Relaxed structures from a DFT study of these cases:
- TiBr4 adsorbed on a full inhibitor layer of butanethiol (bound by BuSH → C4H9S* + ½ H2; 6.1 per nm²) on bare Cu(111)
- the reaction TiBr4 → TiBr3* + Br* at a full inhibitor layer of butanethiol (bound by BuSH → C4H9S* + ½ H2; 6.1 per nm²) on bare Cu(111)
- the reaction [C4H9S]* + TiBr4 → Br* + [C4H9S]TiBr3 at a full inhibitor layer of butanethiol (bound by BuSH → C4H9S* + ½ H2; 6.1 per nm²) on bare Cu(111)
- TiBr4 adsorbed on a full inhibitor layer of butanethiol (bound by BuSH → C4H9S* + ½ H2; 6.1 per nm²), less one molecule per cell, on bare Cu(111)
- the reaction [C4H9S]* + TiBr4 → Br* + [C4H9S]TiBr3 at a full inhibitor layer of butanethiol (bound by BuSH → C4H9S* + ½ H2; 6.1 per nm²), less one molecule per cell, on bare Cu(111)

They can include metastable forms and reference structures, such as a clean host or a free molecule. Learned potentials proposed many of the starting structures, and made any amorphous part.

A slab (Br4C36Cu108H81S9Ti, net moment 0.4 μB), relaxed in r2SCAN+rVV10 with the first 54 atoms held:
239
Lattice="13.0813 0 0 -6.5407 11.3288 0 0 0 32.5" pbc="T T F"
Cu 2.907 0 6
Cu 7.267 0 6
Cu 11.628 0 6
Cu 0.727 1.259 6
Cu 5.087 1.259 6
Cu 9.448 1.259 6
Cu -1.454 2.518 6
Cu 2.907 2.518 6
Cu 7.267 2.518 6
Cu 0.727 3.776 6
Cu 5.087 3.776 6
Cu 9.448 3.776 6
Cu -1.454 5.035 6
Cu 2.907 5.035 6
Cu 7.267 5.035 6
Cu -3.634 6.294 6
Cu 0.727 6.294 6
Cu 5.087 6.294 6
Cu -1.454 7.553 6
Cu 2.907 7.553 6
Cu 7.267 7.553 6
Cu -3.634 8.811 6
Cu 0.727 8.811 6
Cu 5.087 8.811 6
Cu -5.814 10.07 6
Cu -1.453 10.07 6
Cu 2.907 10.07 6
Cu 1.454 0 8.056
Cu 5.814 0 8.056
Cu 10.174 0 8.056
Cu -0.727 1.259 8.056
Cu 3.634 1.259 8.056
Cu 7.994 1.259 8.056
Cu 1.454 2.518 8.056
Cu 5.814 2.518 8.056
Cu 10.174 2.518 8.056
Cu -0.727 3.776 8.056
Cu 3.634 3.776 8.056
Cu 7.994 3.776 8.056
Cu -2.907 5.035 8.056
Cu 1.454 5.035 8.056
Cu 5.814 5.035 8.056
Cu -0.727 6.294 8.056
Cu 3.634 6.294 8.056
Cu 7.994 6.294 8.056
Cu -2.907 7.553 8.056
Cu 1.454 7.553 8.056
Cu 5.814 7.553 8.056
Cu -5.087 8.811 8.056
Cu -0.727 8.811 8.056
Cu 3.634 8.811 8.056
Cu -2.907 10.07 8.056
Cu 1.454 10.07 8.056
Cu 5.814 10.07 8.056
Cu 6.532 1.248 10.122
Cu 2.161 1.25 10.113
Cu 10.886 1.251 10.141
Cu -0.004 2.524 10.098
Cu 4.357 2.508 10.1
Cu 8.719 2.518 10.092
Cu 2.182 3.753 10.113
Cu 6.54 3.75 10.1
Cu 10.898 3.756 10.094
Cu -0.02 5.025 10.116
Cu 4.353 5.025 10.125
Cu 8.702 5.025 10.132
Cu -2.185 6.293 10.092
Cu 2.18 6.292 10.109
Cu 6.538 6.296 10.096
Cu -0.001 7.525 10.102
Cu 4.358 7.542 10.098
Cu 8.721 7.532 10.093
Cu -2.195 8.799 10.142
Cu 2.16 8.801 10.114
Cu 6.531 8.802 10.125
Cu -4.367 10.063 10.081
Cu -0.005 10.066 10.106
Cu 4.363 10.071 10.101
Cu -2.178 11.308 10.103
Cu 2.174 11.313 10.082
Cu 6.538 11.311 10.104
Cu 5.143 1.24 12.137
Cu 0.72 1.276 12.139
Cu 5.096 3.702 12.142
Cu 9.45 3.714 12.142
Cu 0.722 3.773 12.145
Cu -1.459 5.027 12.135
Cu 2.938 5.023 12.136
Cu -3.633 6.34 12.142
Cu 0.721 6.275 12.148
Cu 5.095 6.357 12.137
Cu 2.888 7.508 12.148
Cu 7.292 7.499 12.148
Cu 0.723 8.781 12.146
Cu 5.135 8.821 12.143
Cu 2.894 10.109 12.102
Cu -3.654 11.282 12.1
Cu 9.429 1.244 12.152
Cu 2.895 2.533 12.16
Cu -1.45 2.558 12.165
Cu 7.297 2.551 12.156
Cu 7.255 5.027 12.153
Cu -1.451 7.492 12.158
Cu -3.652 8.814 12.158
Cu -5.798 10.125 12.154
Cu -1.46 10.098 12.178
Cu 0.748 11.261 12.153
Cu 5.082 11.293 12.178
S 3.665 8.755 13.847
S 3.707 1.29 13.858
S 12.332 1.27 13.947
S 5.647 5.035 13.894
S 10.108 5.025 13.881
S -0.764 8.766 13.931
S 7.759 8.805 13.948
S 7.711 1.24 13.964
Br 1.564 5.012 14.235
H 9.662 0.371 15.106
H 1.263 2.006 15.06
H 9.659 2.143 15.074
H -3.387 7.969 15.135
H 1.184 7.989 15.13
H 1.047 0.246 15.177
H 5.244 2.541 15.188
H 7.423 4.093 15.206
H -1.167 5.843 15.248
H 7.503 5.862 15.182
H 5.271 7.634 15.216
H -3.483 9.737 15.203
C 0.546 1.213 15.281
C 9.042 1.259 15.254
H -1.258 4.071 15.268
C -1.843 4.991 15.348
C 6.833 5.008 15.317
C -4.059 8.813 15.305
C 0.466 8.788 15.324
H 0.981 9.75 15.251
C 4.301 2.05 15.433
C 4.282 8.04 15.434
H 3.564 2.811 15.706
H 3.604 7.218 15.684
H 5.234 0.279 16.18
H 5.024 9.892 16.2
C 4.475 0.999 16.508
C 4.33 9.101 16.513
H 3.54 0.44 16.631
C 8.396 1.288 16.626
C -0.081 1.4 16.647
H 9.674 4.232 16.596
C -2.677 5.049 16.61
C 6.096 5.059 16.643
H -3.264 5.974 16.609
C -4.772 8.718 16.642
H 3.344 9.569 16.615
H 7.727 2.153 16.688
H -0.562 2.383 16.689
H 5.378 4.237 16.709
H 5.506 5.977 16.71
H -0.742 7.632 16.664
H 7.728 7.789 16.673
C -0.235 8.603 16.655
H -5.5 9.534 16.728
H 7.759 0.404 16.752
H 12.207 0.661 16.8
H -1.017 9.36 16.774
H 1.792 1.96 17.547
H 10.039 2.246 17.637
H 10.104 0.499 17.665
H 5.805 2.183 17.715
H 7.668 4.076 17.733
H 7.785 5.816 17.74
H -3.087 7.943 17.742
H 1.565 7.978 17.666
H 5.742 8.045 17.747
H 1.358 0.276 17.792
C 0.951 1.294 17.769
C 9.421 1.349 17.754
C 4.877 1.617 17.845
C 7.07 4.991 17.814
C 0.738 8.678 17.832
C -3.811 8.761 17.826
H -3.223 9.684 17.779
H -1.269 4.038 17.886
C -1.845 4.969 17.884
H -1.1 5.771 17.889
C 4.762 8.522 17.857
H 1.184 9.68 17.867
Br 2.157 4.976 18.045
H 4.118 2.344 18.157
H 4.067 7.729 18.154
H 5.507 10.392 18.644
H -0.738 11.15 18.616
C 5.07 0.569 18.929
C 4.835 9.583 18.943
H 4.132 0.051 19.148
C 8.771 1.341 19.131
C 0.371 1.657 19.13
C -2.707 5.045 19.138
H 3.851 10.016 19.139
H 8.071 2.174 19.245
H 0.055 2.703 19.151
H 9.648 4.229 19.163
C 6.374 5.03 19.163
H -3.265 5.984 19.176
H -0.291 7.328 19.183
H 7.955 7.762 19.239
C 0.065 8.361 19.161
C -4.535 8.68 19.164
H 8.208 0.418 19.294
H 5.69 4.186 19.281
H 5.782 5.941 19.28
H -0.796 9.011 19.336
H -5.222 9.521 19.291
H -0.504 1.047 19.37
H 5.423 1.017 19.859
H 9.517 1.422 19.924
H 1.106 1.519 19.926
H 5.204 9.168 19.882
H -2.097 4.981 20.038
H 7.094 4.991 19.983
H 0.758 8.48 19.996
H -3.833 8.691 19.999
Ti 2.321 4.972 20.433
S 3.393 6.894 20.867
Br 3.629 3.173 21.265
H 6.144 7.465 21.277
Br 0.261 5.061 21.598
H 5.999 5.239 22.365
H 7.671 5.787 22.374
C 6.227 7.404 22.367
C 3.723 6.914 22.678
H 6.991 8.131 22.658
H 4.655 8.847 22.689
C 6.673 6.002 22.761
H 3.91 5.891 23.006
C 4.902 7.827 22.997
H 2.812 7.267 23.162
H 6.707 5.89 23.848
H 5.009 7.844 24.088

A slab (Br4C32Cu108H72S8Ti), relaxed in r2SCAN+rVV10 with the first 54 atoms held:
225
Lattice="13.0813 0 0 -6.5407 11.3288 0 0 0 30" pbc="T T F"
Cu 2.907 0 6
Cu 7.267 0 6
Cu 11.628 0 6
Cu 0.727 1.259 6
Cu 5.087 1.259 6
Cu 9.448 1.259 6
Cu -1.454 2.518 6
Cu 2.907 2.518 6
Cu 7.267 2.518 6
Cu 0.727 3.776 6
Cu 5.087 3.776 6
Cu 9.448 3.776 6
Cu -1.454 5.035 6
Cu 2.907 5.035 6
Cu 7.267 5.035 6
Cu -3.634 6.294 6
Cu 0.727 6.294 6
Cu 5.087 6.294 6
Cu -1.454 7.553 6
Cu 2.907 7.553 6
Cu 7.267 7.553 6
Cu -3.634 8.811 6
Cu 0.727 8.811 6
Cu 5.087 8.811 6
Cu -5.814 10.07 6
Cu -1.453 10.07 6
Cu 2.907 10.07 6
Cu 1.454 0 8.056
Cu 5.814 0 8.056
Cu 10.174 0 8.056
Cu -0.727 1.259 8.056
Cu 3.634 1.259 8.056
Cu 7.994 1.259 8.056
Cu 1.454 2.518 8.056
Cu 5.814 2.518 8.056
Cu 10.174 2.518 8.056
Cu -0.727 3.776 8.056
Cu 3.634 3.776 8.056
Cu 7.994 3.776 8.056
Cu -2.907 5.035 8.056
Cu 1.454 5.035 8.056
Cu 5.814 5.035 8.056
Cu -0.727 6.294 8.056
Cu 3.634 6.294 8.056
Cu 7.994 6.294 8.056
Cu -2.907 7.553 8.056
Cu 1.454 7.553 8.056
Cu 5.814 7.553 8.056
Cu -5.087 8.811 8.056
Cu -0.727 8.811 8.056
Cu 3.634 8.811 8.056
Cu -2.907 10.07 8.056
Cu 1.454 10.07 8.056
Cu 5.814 10.07 8.056
Cu 6.529 1.246 10.133
Cu 10.888 1.25 10.139
Cu 2.173 1.25 10.135
Cu -0.009 2.506 10.076
Cu 4.359 2.525 10.113
Cu 8.718 2.523 10.102
Cu 6.526 3.747 10.104
Cu 10.894 3.749 10.1
Cu 2.185 3.751 10.095
Cu -0.037 5.027 10.087
Cu 4.356 5.027 10.099
Cu 8.719 5.027 10.107
Cu -2.19 6.303 10.098
Cu 2.184 6.303 10.094
Cu 6.524 6.305 10.103
Cu -0.009 7.546 10.078
Cu 4.359 7.528 10.114
Cu 8.719 7.53 10.105
Cu -2.193 8.805 10.141
Cu 2.172 8.804 10.137
Cu 6.529 8.808 10.133
Cu -4.36 10.066 10.093
Cu 0.002 10.064 10.102
Cu 4.364 10.07 10.095
Cu -2.176 11.314 10.094
Cu 2.182 11.316 10.095
Cu 6.544 11.316 10.101
Cu 5.09 1.278 12.145
Cu 9.456 1.268 12.148
Cu 0.724 3.806 12.09
Cu -1.45 5.029 12.126
Cu 2.865 5.03 12.101
Cu 7.277 5.027 12.071
Cu 0.724 6.251 12.09
Cu 5.089 8.78 12.146
Cu -5.807 10.125 12.14
Cu 2.914 10.12 12.136
Cu -3.625 11.267 12.131
Cu 0.734 11.261 12.139
Cu 0.736 1.292 12.151
Cu -1.433 2.57 12.156
Cu 2.879 2.604 12.186
Cu 7.268 2.581 12.159
Cu 5.093 3.777 12.194
Cu 9.466 3.75 12.174
Cu -3.615 6.307 12.18
Cu 5.092 6.281 12.196
Cu -1.435 7.486 12.155
Cu 2.878 7.454 12.185
Cu 7.268 7.473 12.155
Cu -3.629 8.792 12.154
Cu 0.734 8.766 12.155
Cu -1.445 10.117 12.152
Cu 5.095 11.268 12.151
S 3.556 1.245 13.878
S 7.919 1.259 13.888
S 12.311 1.253 13.908
S -0.783 8.802 13.91
S 3.552 8.812 13.879
S 7.9 8.796 13.891
S 10.02 5.024 14.01
S 5.009 5.029 14.082
H -0.949 4.138 14.809
H 7.154 4.132 14.777
H -0.944 5.915 14.792
H 7.168 5.903 14.76
C -1.528 5.03 15.062
C 6.584 5.025 15.051
H 5.395 0.538 15.25
H 5.207 2.304 15.247
H 1.046 0.469 15.277
H 9.769 0.555 15.256
C 4.675 1.354 15.347
H 0.916 2.233 15.322
H 9.566 2.318 15.273
H -3.53 7.763 15.291
H 0.896 7.829 15.34
H 5.19 7.772 15.278
H -3.336 9.526 15.25
H 5.383 9.537 15.252
H 1.033 9.592 15.275
C 0.347 1.302 15.387
C 9.04 1.362 15.359
C -4.061 8.716 15.363
C 4.661 8.725 15.359
C 0.331 8.763 15.393
C -1.922 5.046 16.525
C 6.274 5.044 16.535
H 3.299 0.34 16.643
H 12.022 0.28 16.639
C 3.877 1.272 16.633
C 8.236 1.256 16.639
C -4.865 8.835 16.643
C 3.856 8.832 16.638
H -5.412 9.786 16.642
H -1.08 9.802 16.625
H 3.294 9.775 16.637
H 7.692 0.304 16.65
C -0.469 1.204 16.661
H 7.473 2.042 16.662
H 11.888 2.026 16.699
H 3.15 2.091 16.669
H 10.528 4.177 16.743
H -2.542 5.928 16.726
H 3.114 8.027 16.677
H 7.457 8.047 16.677
H -1.211 8.056 16.714
C -0.488 8.879 16.663
H 5.651 4.179 16.794
H 5.666 5.924 16.773
H 8.141 4.163 17.138
H 8.155 5.909 17.114
H -0.083 5.916 17.239
H -0.093 4.168 17.254
C 7.539 5.045 17.385
C -0.715 5.048 17.456
H 1.159 0.435 17.839
H 5.543 0.555 17.796
H 9.891 0.581 17.837
H -3.207 9.53 17.826
H 5.532 9.523 17.804
H 1.136 9.67 17.832
C 0.4 1.222 17.916
C 4.77 1.328 17.869
C 9.117 1.355 17.881
H 5.303 2.285 17.887
H 9.651 2.313 17.871
H -3.447 7.798 17.888
H 5.251 7.799 17.91
C -3.981 8.756 17.885
C 4.741 8.769 17.88
C 0.377 8.885 17.921
H 0.954 2.166 17.97
H 0.93 7.941 17.996
Br 2.971 5.061 18.505
C -1.137 5.062 18.918
C 7.225 5.068 18.873
H -1.735 5.95 19.144
H 6.638 5.95 19.138
H -1.016 10.033 19.128
H 12.101 0.091 19.152
H 3.479 0.19 19.195
H 7.805 0.264 19.225
C -0.416 1.026 19.186
C 3.982 1.161 19.16
C 8.328 1.223 19.177
H 3.215 1.931 19.248
H -1.749 4.187 19.157
H 6.63 4.198 19.164
C -4.766 8.908 19.181
C 3.953 8.967 19.167
C -0.443 9.104 19.185
H -5.286 9.869 19.218
H 3.472 9.949 19.191
H 11.95 1.841 19.321
H 7.577 2.012 19.26
H 7.562 8.123 19.278
H 3.168 8.216 19.262
H -1.151 8.287 19.341
H 8.132 5.072 19.482
H -0.278 5.061 19.59
H 4.628 1.233 20.038
H 8.981 1.29 20.048
H 4.596 8.889 20.047
H 0.225 1 20.068
H -4.11 8.851 20.051
H 0.197 9.159 20.067
Ti 2.797 5.082 20.866
Br 1.668 3.164 21.598
Br 1.571 6.953 21.567
Br 4.942 5.148 21.801

A slab (Br4C32Cu108H72S8Ti, net moment 0.4 μB), relaxed in r2SCAN+rVV10 with the first 54 atoms held:
225
Lattice="13.0813 0 0 -6.5407 11.3288 0 0 0 30" pbc="T T F"
Cu 2.907 0 6
Cu 7.267 0 6
Cu 11.628 0 6
Cu 0.727 1.259 6
Cu 5.087 1.259 6
Cu 9.448 1.259 6
Cu -1.454 2.518 6
Cu 2.907 2.518 6
Cu 7.267 2.518 6
Cu 0.727 3.776 6
Cu 5.087 3.776 6
Cu 9.448 3.776 6
Cu -1.454 5.035 6
Cu 2.907 5.035 6
Cu 7.267 5.035 6
Cu -3.634 6.294 6
Cu 0.727 6.294 6
Cu 5.087 6.294 6
Cu -1.454 7.553 6
Cu 2.907 7.553 6
Cu 7.267 7.553 6
Cu -3.634 8.811 6
Cu 0.727 8.811 6
Cu 5.087 8.811 6
Cu -5.814 10.07 6
Cu -1.453 10.07 6
Cu 2.907 10.07 6
Cu 1.454 0 8.056
Cu 5.814 0 8.056
Cu 10.174 0 8.056
Cu -0.727 1.259 8.056
Cu 3.634 1.259 8.056
Cu 7.994 1.259 8.056
Cu 1.454 2.518 8.056
Cu 5.814 2.518 8.056
Cu 10.174 2.518 8.056
Cu -0.727 3.776 8.056
Cu 3.634 3.776 8.056
Cu 7.994 3.776 8.056
Cu -2.907 5.035 8.056
Cu 1.454 5.035 8.056
Cu 5.814 5.035 8.056
Cu -0.727 6.294 8.056
Cu 3.634 6.294 8.056
Cu 7.994 6.294 8.056
Cu -2.907 7.553 8.056
Cu 1.454 7.553 8.056
Cu 5.814 7.553 8.056
Cu -5.087 8.811 8.056
Cu -0.727 8.811 8.056
Cu 3.634 8.811 8.056
Cu -2.907 10.07 8.056
Cu 1.454 10.07 8.056
Cu 5.814 10.07 8.056
Cu 2.171 1.247 10.138
Cu 6.529 1.244 10.132
Cu 10.888 1.247 10.139
Cu -0.009 2.503 10.075
Cu 4.358 2.522 10.114
Cu 8.718 2.52 10.102
Cu 2.184 3.748 10.094
Cu 6.525 3.745 10.103
Cu 10.893 3.748 10.099
Cu -0.038 5.024 10.087
Cu 4.355 5.024 10.1
Cu 8.717 5.025 10.108
Cu -2.191 6.301 10.097
Cu 2.183 6.3 10.092
Cu 6.523 6.302 10.101
Cu -0.008 7.544 10.077
Cu 4.358 7.526 10.114
Cu 8.719 7.529 10.103
Cu -2.192 8.803 10.138
Cu 2.171 8.802 10.138
Cu 6.529 8.806 10.133
Cu -4.36 10.064 10.094
Cu 0.002 10.063 10.103
Cu 4.363 10.068 10.096
Cu -2.177 11.312 10.096
Cu 2.182 11.314 10.096
Cu 6.544 11.313 10.103
Cu 5.093 1.275 12.145
Cu 0.723 3.803 12.089
Cu -1.451 5.027 12.128
Cu 2.864 5.026 12.099
Cu 7.273 5.026 12.074
Cu 0.725 6.248 12.089
Cu -3.621 8.79 12.15
Cu 5.089 8.778 12.144
Cu -5.809 10.119 12.144
Cu 2.913 10.118 12.136
Cu -3.63 11.264 12.134
Cu 0.735 11.259 12.14
Cu 0.729 1.289 12.155
Cu 9.457 1.266 12.151
Cu -1.433 2.571 12.152
Cu 2.873 2.6 12.187
Cu 7.268 2.58 12.157
Cu 9.463 3.749 12.174
Cu 5.089 3.772 12.194
Cu -3.619 6.307 12.177
Cu 5.09 6.279 12.195
Cu -1.432 7.481 12.152
Cu 2.875 7.451 12.184
Cu 7.264 7.471 12.152
Cu 0.73 8.764 12.157
Cu -1.442 10.116 12.152
Cu 5.097 11.264 12.153
S 3.565 1.244 13.873
S 7.918 1.257 13.886
S 12.283 1.254 13.907
S -0.8 8.793 13.908
S 3.554 8.803 13.873
S 7.929 8.786 13.883
S 10.037 5.026 14.002
S 5.021 5.026 14.08
H -0.934 4.138 14.807
H 7.171 4.131 14.759
H -0.936 5.916 14.809
H 7.179 5.903 14.757
C 6.6 5.02 15.043
C -1.517 5.026 15.067
H 1.026 0.458 15.262
H 5.394 0.549 15.263
H 9.756 0.554 15.269
H 0.89 2.222 15.327
H 5.178 2.313 15.275
H 9.539 2.316 15.298
H -3.531 7.739 15.304
H 5.178 7.741 15.269
H 0.874 7.803 15.333
H -3.33 9.502 15.277
H 5.389 9.505 15.252
H 1.029 9.565 15.268
C 0.325 1.288 15.383
C 4.661 1.354 15.36
C 9.02 1.355 15.371
C -4.059 8.694 15.376
C 0.319 8.743 15.388
C 4.659 8.699 15.355
C -1.92 5.024 16.527
C 6.296 5.023 16.528
H 12.009 0.245 16.629
H 3.294 0.3 16.635
H 7.67 0.276 16.643
C 3.849 1.247 16.635
C 8.206 1.232 16.644
C -4.88 8.809 16.644
C 3.851 8.806 16.632
H -5.425 9.761 16.641
H -1.078 9.797 16.623
H 3.295 9.752 16.632
C -0.489 1.174 16.656
H 3.103 2.048 16.666
H 7.438 2.013 16.67
H 11.862 1.991 16.701
H 10.531 4.15 16.73
H -2.545 5.9 16.735
H 3.106 8.004 16.667
H 7.439 8.022 16.665
H -1.23 8.053 16.709
C -0.498 8.867 16.659
H 5.679 4.154 16.782
H 5.686 5.898 16.78
H 8.171 4.143 17.107
H 8.179 5.889 17.103
H -0.096 4.141 17.258
H -0.087 5.888 17.261
C 7.567 5.019 17.369
C -0.72 5.017 17.466
H 1.145 0.411 17.83
H 5.524 0.573 17.812
H 9.862 0.558 17.842
H -3.233 9.493 17.848
H 5.526 9.486 17.806
H 1.138 9.634 17.828
C 0.379 1.191 17.911
C 4.727 1.322 17.882
C 9.082 1.325 17.891
H 5.227 2.296 17.911
H 9.608 2.288 17.893
H -3.482 7.762 17.903
H 5.238 7.762 17.903
C -4.011 8.723 17.896
C 4.733 8.734 17.877
C 0.368 8.86 17.917
H 0.925 2.14 17.973
H 0.908 7.909 17.991
Br 2.964 5.024 18.455
C -1.153 5.017 18.924
C 7.265 5.024 18.859
H 12.089 0.042 19.141
H -1.772 4.143 19.148
H 6.672 4.152 19.143
H 6.679 5.903 19.138
H -1.008 10.028 19.122
H 3.459 0.136 19.188
H 7.777 0.208 19.22
C -0.436 0.982 19.18
C 3.931 1.122 19.163
C 8.288 1.174 19.182
H 3.139 1.868 19.247
H -1.747 5.906 19.157
H 3.151 8.178 19.246
C -4.811 8.876 19.182
C 3.939 8.927 19.16
C -0.451 9.09 19.179
H -5.323 9.841 19.216
H 3.462 9.911 19.188
H 11.922 1.79 19.319
H 7.527 1.953 19.268
H 7.511 8.097 19.268
H -1.173 8.284 19.331
H 8.176 5.022 19.461
H -0.299 5.002 19.602
H 4.565 1.211 20.047
H 4.577 8.841 20.042
H 0.204 0.959 20.062
H 8.937 1.242 20.056
H -4.165 8.811 20.06
H 0.187 9.129 20.062
Ti 2.783 5.046 20.832
Br 1.544 6.917 21.54
Br 1.621 3.14 21.576
Br 4.951 5.106 21.735

A slab (Br4C32Cu108H72S8Ti), relaxed in r2SCAN+rVV10 with the first 54 atoms held:
225
Lattice="13.0813 0 0 -6.5407 11.3288 0 0 0 30" pbc="T T F"
Cu 2.907 0 6
Cu 7.267 0 6
Cu 11.628 0 6
Cu 0.727 1.259 6
Cu 5.087 1.259 6
Cu 9.448 1.259 6
Cu -1.454 2.518 6
Cu 2.907 2.518 6
Cu 7.267 2.518 6
Cu 0.727 3.776 6
Cu 5.087 3.776 6
Cu 9.448 3.776 6
Cu -1.454 5.035 6
Cu 2.907 5.035 6
Cu 7.267 5.035 6
Cu -3.634 6.294 6
Cu 0.727 6.294 6
Cu 5.087 6.294 6
Cu -1.454 7.553 6
Cu 2.907 7.553 6
Cu 7.267 7.553 6
Cu -3.634 8.811 6
Cu 0.727 8.811 6
Cu 5.087 8.811 6
Cu -5.814 10.07 6
Cu -1.453 10.07 6
Cu 2.907 10.07 6
Cu 1.454 0 8.056
Cu 5.814 0 8.056
Cu 10.174 0 8.056
Cu -0.727 1.259 8.056
Cu 3.634 1.259 8.056
Cu 7.994 1.259 8.056
Cu 1.454 2.518 8.056
Cu 5.814 2.518 8.056
Cu 10.174 2.518 8.056
Cu -0.727 3.776 8.056
Cu 3.634 3.776 8.056
Cu 7.994 3.776 8.056
Cu -2.907 5.035 8.056
Cu 1.454 5.035 8.056
Cu 5.814 5.035 8.056
Cu -0.727 6.294 8.056
Cu 3.634 6.294 8.056
Cu 7.994 6.294 8.056
Cu -2.907 7.553 8.056
Cu 1.454 7.553 8.056
Cu 5.814 7.553 8.056
Cu -5.087 8.811 8.056
Cu -0.727 8.811 8.056
Cu 3.634 8.811 8.056
Cu -2.907 10.07 8.056
Cu 1.454 10.07 8.056
Cu 5.814 10.07 8.056
Cu 4.366 0.003 10.082
Cu 10.887 1.23 10.112
Cu 2.193 1.255 10.111
Cu 6.534 1.252 10.121
Cu -0.002 2.511 10.084
Cu 4.356 2.538 10.125
Cu 8.713 2.516 10.091
Cu 2.182 3.745 10.141
Cu 10.901 3.745 10.099
Cu -0.005 5.003 10.095
Cu 4.342 5.035 10.102
Cu 8.693 5.014 10.078
Cu -2.2 6.274 10.092
Cu 2.17 6.283 10.094
Cu 6.519 6.302 10.125
Cu 0.004 7.525 10.101
Cu 8.715 7.536 10.108
Cu 4.348 7.55 10.129
Cu -2.2 8.8 10.103
Cu 2.15 8.811 10.122
Cu 6.539 8.811 10.121
Cu -4.356 10.058 10.11
Cu 0.001 10.056 10.099
Cu 4.359 10.076 10.094
Cu -6.522 11.313 10.108
Cu 2.178 11.306 10.088
Cu 6.514 3.782 10.155
Cu 9.429 1.239 12.124
Cu 0.793 1.256 12.112
Cu 5.127 1.311 12.145
Cu 11.575 2.485 12.128
Cu 9.506 3.749 12.115
Cu -1.444 4.995 12.115
Cu 0.716 6.217 12.147
Cu 9.44 6.261 12.135
Cu -1.472 7.457 12.086
Cu 2.845 7.524 12.112
Cu 2.89 10.035 12.137
Cu -1.473 10.149 12.083
Cu -3.627 11.302 12.113
Cu 0.739 11.257 12.123
Cu 11.695 0.037 12.155
Cu 2.928 2.565 12.246
Cu 7.252 2.617 12.153
Cu 0.749 3.74 12.19
Cu 5.064 3.849 12.229
Cu 2.843 5.031 12.159
Cu 7.24 5.089 12.163
Cu 5.053 6.337 12.189
Cu 7.241 7.533 12.156
Cu -3.602 8.776 12.186
Cu 0.653 8.773 12.218
Cu 5.089 8.825 12.15
Cu -5.78 10.113 12.187
S 7.901 1.295 13.854
S -0.188 2.097 13.909
S 8.765 4.897 13.906
S -1.116 8.965 13.879
S 4.403 10.125 13.91
S 3.781 1.263 13.951
S -5.041 8.891 13.955
S 4.426 5.292 14.148
Br 2.049 7.994 14.372
Br -0.326 5.476 14.476
H -2.846 6.564 14.886
Ti 2.143 5.565 14.996
H 12.78 0.025 15.12
H 9.648 2.383 15.092
H 6.448 6.139 15.078
H 0.669 10.072 15.081
H 6.357 4.379 15.236
H 4.533 8.104 15.229
H 9.646 0.62 15.326
C 9.02 1.515 15.308
H 5.76 1.643 15.267
C 9.436 5.933 15.28
C -0.38 9.884 15.307
H -3.731 10.377 15.316
H -0.899 10.839 15.306
C 0.091 1.01 15.37
C 5.813 5.311 15.403
C 4.867 9.127 15.404
H 5.956 9.132 15.427
H 1.179 0.95 15.454
C 4.704 1.833 15.461
H 4.542 2.909 15.501
H -3.219 8.694 15.483
C -4.084 9.355 15.477
H 8.608 6.579 15.579
H -2.373 4.397 16.071
Br 2.061 3.509 16.19
C 9.921 5.07 16.427
H 7.632 2.608 16.524
H -0.156 8.101 16.475
H 11.457 1.463 16.577
C -0.542 1.606 16.616
C 8.213 1.68 16.582
H -0.377 2.685 16.631
C -0.559 9.111 16.594
H 3.155 9.706 16.556
H 7.489 0.864 16.659
H 3.119 1.134 16.736
C 4.212 1.157 16.731
C -4.91 9.21 16.74
C 4.247 9.732 16.65
H -5.725 9.937 16.731
H 4.532 10.785 16.711
H 4.537 0.114 16.758
H 9.102 4.439 16.784
C 5.365 5.472 16.833
H 7.7 8.218 16.763
H -1.626 9.004 16.806
H 4.881 6.439 16.956
H 4.609 4.724 17.084
H -1.909 6.653 17.161
Br 2.071 6.625 17.283
C -2.622 5.928 17.569
H 7.289 6.119 17.56
H 1.201 9.809 17.609
H 9.835 2.487 17.745
H 7.026 4.39 17.668
H 1.126 0.988 17.82
C 9.095 1.686 17.828
C 6.536 5.36 17.804
C 0.12 9.777 17.787
H 9.659 0.749 17.861
C 0.032 0.994 17.893
H 4.293 7.996 17.906
C 4.655 9.023 17.939
H -0.212 10.818 17.868
C 4.7 1.88 17.984
H 5.79 1.964 17.957
H 4.309 2.901 17.97
H -3.446 6.508 18.002
H -3.236 8.702 17.984
H 5.745 8.973 18.006
C -4.077 9.398 18.006
H -3.645 10.402 18.008
H 6.269 11.275 17.965
H -1.082 4.569 18.228
C -1.935 5.107 18.648
H 0.174 8.012 19.038
C 8.316 1.842 19.127
H 10.465 4.373 19.087
C -0.169 9.047 19.092
H 2.995 9.718 19.145
C -0.379 1.735 19.158
H 11.616 1.81 19.241
H 0.025 2.75 19.157
H 7.762 2.785 19.154
C 4.087 9.694 19.183
H 4.645 0.174 19.335
H 7.595 1.03 19.257
H 3.174 1.151 19.341
C 4.265 1.197 19.273
C 6.097 5.514 19.254
H 7.774 8.175 19.312
H -1.243 9.034 19.301
C -4.868 9.177 19.288
H 4.441 10.723 19.286
H 5.617 6.482 19.417
H -5.683 9.898 19.388
H 5.375 4.74 19.526
H -1.56 5.741 19.454
H 6.947 5.439 19.936
H 0.329 9.525 19.938
H 8.987 1.828 19.989
H -0.009 1.227 20.051
H 4.628 1.739 20.149
H 4.374 9.153 20.087
H -4.226 9.279 20.165
